Calculated properties

Rb2AgPS4 (space group P-1, No. 2) by r2SCAN+rVV10 => m*h (6° off [1−10]) 1.5 mₑ, m*h (11° off [110]) 2.8 mₑ, hole effective mass at 7° from the c* axis 8.0 mₑ
Y6IrO12 (space group R-3, No. 148) by r2SCAN => mh* (ab plane) 4.5 mₑ, mh* along c 6.5 mₑ
Mn3GeCl8 (space group R-3m) by r2SCAN+U+rVV10 => mh* (ab plane) 2.9 mₑ, mh* along c 13 mₑ
C13H15NO5 (space group P-1, No. 2) by r2SCAN+rVV10 => m*h (2° off [1−10]) 5.1 mₑ, hole effective mass at 11° from the c* axis 17 mₑ
Cs2Zr7CI18 (space group R-3, No. 148) by r2SCAN+rVV10 => mh* (ab plane) 7.7 mₑ, mh* along c 2.4 mₑ
K3InAs2 (space group Ibam, No. 72) by r2SCAN+rVV10 => mh* along c 1.7 mₑ, hole effective mass along the a axis 2.3 mₑ, hole effective mass along [010] 12 mₑ
MnV2Se2S2 (space group C2/m) by r2SCAN => hole effective mass mh* at 3° from [001] 0.52 mₑ, hole effective mass along [010] 1.6 mₑ, hole effective mass mh* at 3° from the (100) normal 1.6 mₑ
CsGaCrF6 (space group Imma, No. 74) by r2SCAN+U => mh* along c 6.7 mₑ, hole effective mass along [010] 11 mₑ, hole effective mass along the a axis 16 mₑ
SnTe2Se6 (space group C2/m, No. 12) by r2SCAN+rVV10 => m*h (6° off [101]) 0.40 mₑ, hole effective mass along [010] 0.75 mₑ, hole effective mass mh* at 20° from [001] 1.9 mₑ
Al(OH)2I·2H2O (space group C2/c, No. 15) by r2SCAN+rVV10 => hole effective mass along [010] 7.6 mₑ, mh* along c 8.9 mₑ, mh* (⊥ bc plane) 18 mₑ
Tl6SCl4 (space group P4/mnc, No. 128) by r2SCAN+rVV10 => mh* (ab plane) 1.2 mₑ, mh* along c 0.12 mₑ
Al2BiSb (space group I-42d, No. 122) by r2SCAN+rVV10 => mh* (ab plane) 0.36 mₑ, mh* along c 0.35 mₑ
Na5BrCl4 (space group R-3m, No. 166) by r2SCAN => mh* (ab plane) 1.6 mₑ
BaPdSc2Se4 (space group Cmcm, No. 63) by r2SCAN => hole effective mass along the a axis 0.55 mₑ, mh* along c 1.1 mₑ, hole effective mass along [010] 5.5 mₑ
NaNp2F9 (space group Pnma) by r2SCAN => hole effective mass along the a axis 9.2 mₑ, mh* along c 19 mₑ
CsLiTcBr6 (space group P312) by r2SCAN+rVV10 => mh* (ab plane) 24 mₑ
Rb4GeSe4 (space group P42/nmc) by r2SCAN+rVV10 => mh* (ab plane) 5.3 mₑ, mh* along c 20 mₑ
LiCa2NpN4 (space group I4/mmm) by r2SCAN => mh* (ab plane) 0.26 mₑ
Na3FeO3 (space group P21/c, No. 14) by r2SCAN+U => mh* (⊥ bc plane) 13 mₑ, mh* along c 19 mₑ, hole effective mass along [010] 29 mₑ
ScGe2TaO8 (space group I-4m2, No. 119) by r2SCAN => mh* (ab plane) 2.4 mₑ, mh* along c 6.8 mₑ
K4Mn3F10 (space group I4/mmm, No. 139) by r2SCAN+U => mh* (ab plane) 28 mₑ
Pa3IBr7 (space group P3m1, No. 156) by r2SCAN+rVV10 => mh* (ab plane) 2.0 mₑ, mh* along c 14 mₑ
Rb2PrErTe4 (space group P2/m, No. 10) by r2SCAN+rVV10 => hole effective mass along [010] 0.39 mₑ, hole effective mass along the a axis 0.39 mₑ, hole effective mass perpendicular to the ab plane 2.4 mₑ
Ag2CdSiSeS3 (space group Cm, No. 8) by r2SCAN => hole effective mass along [010] 0.56 mₑ, hole effective mass along the a axis 1.1 mₑ, hole effective mass perpendicular to the ab plane 11 mₑ